Simulation summary

Task: estimate the r2SCAN meta-GGA result for MgGa<sub>2</sub>GeN<sub>4</sub> (space group I-42m, No. 121) (T = 300 K).
Answer: intragranular κ<sub>lat</sub> along the a axis (grain size 100 nm) 26 W/(m K), b-axis lattice thermal conductivity of a single 100 nm grain 26 W/(m K) and κ<sub>L</sub> ∥ c (within one 100 nm grain) 27 W/(m K)

Task: estimate the r2SCAN meta-GGA result for BiScIn<sub>2</sub>O<sub>6</sub> (space group R3, No. 146) (T = 600 K).
Answer: intragranular κ<sub>lat</sub> along the a axis (grain size 100 nm) 1.9 W/(m K), b-axis lattice thermal conductivity of a single 100 nm grain 1.9 W/(m K) and κ<sub>L</sub> ∥ c (within one 100 nm grain) 1.8 W/(m K)

Task: estimate the r²SCAN+rVV10 result for InPSeS<sub>3</sub> (space group P1, No. 1) (T = 300 K).
Answer: intragranular κ<sub>lat</sub> along the a axis (grain size 100 nm) 1.7 W/(m K), b-axis lattice thermal conductivity of a single 100 nm grain 1.8 W/(m K) and κ<sub>L</sub> ∥ c (within one 100 nm grain) 1.9 W/(m K)

Q: What does r²SCAN+rVV10 give for YPaS<sub>4</sub> (space group C2/m, No. 12) (T = 600 K)?
A: The intragranular κ<sub>lat</sub> along the a axis (grain size 100 nm) is 1.3 W/(m K), the b-axis lattice thermal conductivity of a single 100 nm grain is 4.0 W/(m K) and the κ<sub>L</sub> ∥ c (within one 100 nm grain) is 2.9 W/(m K).

Task: estimate the r²SCAN+rVV10 result for ZrTeSe4 (space group P2/m) (at 300 K).
Answer: intragranular κ<sub>lat</sub> along the a axis (grain size 100 nm) 0.61 W/(m K), b-axis lattice thermal conductivity of a single 100 nm grain 3.1 W/(m K) and κ<sub>L</sub> ∥ c (within one 100 nm grain) 2.6 W/(m K)

Q: What does r2SCAN meta-GGA give for Ni<sub>7</sub>PdSi<sub>8</sub> (space group P-1, No. 2) (T = 300 K) (remark: metallic, and in good metals electrons carry most of the heat; the lattice part leaves out scattering by electrons, so may be too high)?
A: The intragranular κ<sub>lat</sub> along the a axis (grain size 100 nm) is 4.3 W/(m K), the b-axis lattice thermal conductivity of a single 100 nm grain is 4.4 W/(m K) and the κ<sub>L</sub> ∥ c (within one 100 nm grain) is 4.0 W/(m K).

Task: estimate the r²SCAN+rVV10 result for Ga2S3 (space group I41md) (at 300 K).
Answer: intragranular κ<sub>lat</sub> along the a axis (grain size 100 nm) 3.1 W/(m K), b-axis lattice thermal conductivity of a single 100 nm grain 3.1 W/(m K) and κ<sub>L</sub> ∥ c (within one 100 nm grain) 2.2 W/(m K)

Q: What does r²SCAN+rVV10 give for RbKZn2Sb2 (space group P-3m1) (at 300 K)?
A: The intragranular κ<sub>lat</sub> along the a axis (grain size 100 nm) is 2.5 W/(m K), the b-axis lattice thermal conductivity of a single 100 nm grain is 2.5 W/(m K) and the κ<sub>L</sub> ∥ c (within one 100 nm grain) is 0.59 W/(m K).

Q: What does r²SCAN+U give for TaVO4 (space group I41md) (at 300 K)?
A: The intragranular κ<sub>lat</sub> along the a axis (grain size 100 nm) is 6.9 W/(m K), the b-axis lattice thermal conductivity of a single 100 nm grain is 6.9 W/(m K) and the κ<sub>L</sub> ∥ c (within one 100 nm grain) is 6.4 W/(m K).

Task: estimate the r2SCAN meta-GGA result for La<sub>6</sub>UO<sub>12</sub> (space group R-3, No. 148) (T = 600 K).
Answer: intragranular κ<sub>lat</sub> along the a axis (grain size 100 nm) 1.9 W/(m K), b-axis lattice thermal conductivity of a single 100 nm grain 1.9 W/(m K) and κ<sub>L</sub> ∥ c (within one 100 nm grain) 2.1 W/(m K)

Q: What does r²SCAN+rVV10 give for RbDy<sub>2</sub>CuSe<sub>4</sub> (space group Cmcm, No. 63) (T = 300 K)?
A: The intragranular κ<sub>lat</sub> along the a axis (grain size 100 nm) is 2.5 W/(m K), the b-axis lattice thermal conductivity of a single 100 nm grain is 1.1 W/(m K) and the κ<sub>L</sub> ∥ c (within one 100 nm grain) is 1.2 W/(m K).

Task: estimate the r2SCAN meta-GGA result for O3-NaScO<sub>2</sub> (space group R-3m, No. 166) (T = 600 K).
Answer: intragranular κ<sub>lat</sub> along the a axis (grain size 100 nm) 6.1 W/(m K), b-axis lattice thermal conductivity of a single 100 nm grain 6.1 W/(m K) and κ<sub>L</sub> ∥ c (within one 100 nm grain) 2.7 W/(m K)

Q: What does r2SCAN meta-GGA give for Cs4Cu3F10 (space group C2) (at 300 K)?
A: The intragranular κ<sub>lat</sub> along the a axis (grain size 100 nm) is 0.65 W/(m K), the b-axis lattice thermal conductivity of a single 100 nm grain is 0.68 W/(m K) and the κ<sub>L</sub> ∥ c (within one 100 nm grain) is 0.57 W/(m K).

Q: What does r2SCAN meta-GGA give for MnScAlS<sub>4</sub> (space group Imma, No. 74) (T = 300 K)?
A: The intragranular κ<sub>lat</sub> along the a axis (grain size 100 nm) is 3.1 W/(m K), the b-axis lattice thermal conductivity of a single 100 nm grain is 3.7 W/(m K) and the κ<sub>L</sub> ∥ c (within one 100 nm grain) is 2.9 W/(m K).

Q: What does r2SCAN meta-GGA give for indium orthovanadate (space group Pnc2, No. 30) (T = 300 K)?
A: The intragranular κ<sub>lat</sub> along the a axis (grain size 100 nm) is 5.5 W/(m K), the b-axis lattice thermal conductivity of a single 100 nm grain is 3.9 W/(m K) and the κ<sub>L</sub> ∥ c (within one 100 nm grain) is 2.6 W/(m K).

Task: estimate the r²SCAN+U result for ScWF<sub>6</sub> (space group R-3, No. 148) (T = 300 K).
Answer: intragranular κ<sub>lat</sub> along the a axis (grain size 100 nm) 3.2 W/(m K), b-axis lattice thermal conductivity of a single 100 nm grain 3.2 W/(m K) and κ<sub>L</sub> ∥ c (within one 100 nm grain) 4.2 W/(m K)

Q: What does r2SCAN meta-GGA give for Li<sub>3</sub>Sc(BO<sub>3</sub>)<sub>2</sub> (space group P2<sub>1</sub>/c, No. 14) (T = 300 K)?
A: The intragranular κ<sub>lat</sub> along the a axis (grain size 100 nm) is 4.6 W/(m K), the b-axis lattice thermal conductivity of a single 100 nm grain is 3.7 W/(m K) and the κ<sub>L</sub> ∥ c (within one 100 nm grain) is 3.9 W/(m K).

Q: What does r²SCAN+rVV10 give for samarium tribromide (space group Cmcm, No. 63) (T = 600 K)?
A: The intragranular κ<sub>lat</sub> along the a axis (grain size 100 nm) is 1.4 W/(m K), the b-axis lattice thermal conductivity of a single 100 nm grain is 0.27 W/(m K) and the κ<sub>L</sub> ∥ c (within one 100 nm grain) is 1.1 W/(m K).

Task: estimate the r2SCAN meta-GGA result for mullite-type Bi<sub>2</sub>Ga<sub>2</sub>Al<sub>2</sub>O<sub>9</sub> (T = 600 K).
Answer: intragranular κ<sub>lat</sub> along the a axis (grain size 100 nm) 2.1 W/(m K), b-axis lattice thermal conductivity of a single 100 nm grain 2.3 W/(m K) and κ<sub>L</sub> ∥ c (within one 100 nm grain) 3.1 W/(m K)

Task: estimate the r²SCAN+rVV10 result for Hg3BeTe4 (space group I-42m) (at 300 K).
Answer: intragranular κ<sub>lat</sub> along the a axis (grain size 100 nm) 0.47 W/(m K), b-axis lattice thermal conductivity of a single 100 nm grain 0.47 W/(m K) and κ<sub>L</sub> ∥ c (within one 100 nm grain) 0.38 W/(m K)

Task: estimate the r2SCAN meta-GGA result for BiZrTaO<sub>6</sub> (space group P-31c, No. 163) (T = 300 K).
Answer: intragranular κ<sub>lat</sub> along the a axis (grain size 100 nm) 1.5 W/(m K), b-axis lattice thermal conductivity of a single 100 nm grain 1.5 W/(m K) and κ<sub>L</sub> ∥ c (within one 100 nm grain) 1.4 W/(m K)

Task: estimate the r²SCAN+U result for MnInCr<sub>2</sub>O<sub>6</sub> (space group P1, No. 1) (T = 600 K).
Answer: intragranular κ<sub>lat</sub> along the a axis (grain size 100 nm) 3.6 W/(m K), b-axis lattice thermal conductivity of a single 100 nm grain 3.5 W/(m K) and κ<sub>L</sub> ∥ c (within one 100 nm grain) 3.6 W/(m K)

Q: What does r²SCAN+U give for BiNi<sub>2</sub>BP<sub>2</sub>O<sub>10</sub> (space group P2<sub>1</sub>/m, No. 11) (T = 300 K)?
A: The intragranular κ<sub>lat</sub> along the a axis (grain size 100 nm) is 2.1 W/(m K), the b-axis lattice thermal conductivity of a single 100 nm grain is 2.0 W/(m K) and the κ<sub>L</sub> ∥ c (within one 100 nm grain) is 2.4 W/(m K).

Task: estimate the r²SCAN+rVV10 result for ordered W<sub>0.75</sub>Mo<sub>0.25</sub>Te<sub>1.5</sub>Se<sub>0.5</sub> (space group P-6m2, No. 187) (T = 300 K).
Answer: intragranular κ<sub>lat</sub> along the a axis (grain size 100 nm) 14 W/(m K), b-axis lattice thermal conductivity of a single 100 nm grain 14 W/(m K) and κ<sub>L</sub> ∥ c (within one 100 nm grain) 0.34 W/(m K)

Task: estimate the r2SCAN meta-GGA result for NaCaAsO<sub>4</sub> (space group Pnma, No. 62) (T = 600 K).
Answer: intragranular κ<sub>lat</sub> along the a axis (grain size 100 nm) 1.6 W/(m K), b-axis lattice thermal conductivity of a single 100 nm grain 1.9 W/(m K) and κ<sub>L</sub> ∥ c (within one 100 nm grain) 1.8 W/(m K)

Task: estimate the r2SCAN meta-GGA result for boric oxide-I (T = 600 K).
Answer: intragranular κ<sub>lat</sub> along the a axis (grain size 100 nm) 5.7 W/(m K), b-axis lattice thermal conductivity of a single 100 nm grain 5.7 W/(m K) and κ<sub>L</sub> ∥ c (within one 100 nm grain) 3.0 W/(m K)

Q: What does r²SCAN+rVV10 give for Ge<sub>3</sub>TeSe<sub>2</sub> (space group P3m1, No. 156) (T = 600 K)?
A: The intragranular κ<sub>lat</sub> along the a axis (grain size 100 nm) is 1.2 W/(m K), the b-axis lattice thermal conductivity of a single 100 nm grain is 1.2 W/(m K) and the κ<sub>L</sub> ∥ c (within one 100 nm grain) is 0.64 W/(m K).

Task: estimate the r2SCAN meta-GGA result for Y3AuS6 (space group P-1) (at 600 K).
Answer: intragranular κ<sub>lat</sub> along the a axis (grain size 100 nm) 1.4 W/(m K), b-axis lattice thermal conductivity of a single 100 nm grain 1.7 W/(m K) and κ<sub>L</sub> ∥ c (within one 100 nm grain) 1.2 W/(m K)

Task: estimate the r²SCAN+U result for FePdSbO<sub>6</sub> (space group P-31c, No. 163) (T = 600 K).
Answer: intragranular κ<sub>lat</sub> along the a axis (grain size 100 nm) 4.8 W/(m K), b-axis lattice thermal conductivity of a single 100 nm grain 4.8 W/(m K) and κ<sub>L</sub> ∥ c (within one 100 nm grain) 4.0 W/(m K)

Q: What does r²SCAN+U give for YCr(BO<sub>3</sub>)<sub>2</sub> (space group R-3, No. 148) (T = 300 K)?
A: The intragranular κ<sub>lat</sub> along the a axis (grain size 100 nm) is 8.1 W/(m K), the b-axis lattice thermal conductivity of a single 100 nm grain is 8.1 W/(m K) and the κ<sub>L</sub> ∥ c (within one 100 nm grain) is 5.7 W/(m K).

Task: estimate the r2SCAN meta-GGA result for Ba<sub>2</sub>YbBiO<sub>6</sub> (space group R-3, No. 148) (T = 300 K).
Answer: intragranular κ<sub>lat</sub> along the a axis (grain size 100 nm) 1.9 W/(m K), b-axis lattice thermal conductivity of a single 100 nm grain 1.9 W/(m K) and κ<sub>L</sub> ∥ c (within one 100 nm grain) 2.1 W/(m K)

Task: estimate the r2SCAN meta-GGA result for Ga<sub>2</sub>GeO<sub>4</sub>F<sub>2</sub> (space group Pnma, No. 62) (T = 300 K).
Answer: intragranular κ<sub>lat</sub> along the a axis (grain size 100 nm) 6.1 W/(m K), b-axis lattice thermal conductivity of a single 100 nm grain 6.2 W/(m K) and κ<sub>L</sub> ∥ c (within one 100 nm grain) 6.3 W/(m K)